First-principles data

- second intermediate in the aqueous cleavage of the Ta-N bond of TaO(OH)2-NHTaO(OH)2 (a cluster model of the oxidised surface of a nitride of Ta) by H3PO4, 3 further explicit waters, etchant at 1 mol/L, a path on which the metal first binds the new group; at this point: with the bond whole and a new group other than water on the metal: ωB97M-V/SMD//B3LYP-D4 Wiberg bond order (WBO) of the tantalum–nitrogen bond to the leaving group 0.43, q_IAO(central Ta) 1.98 e, IAO atomic charge on the departing N atom -0.97 e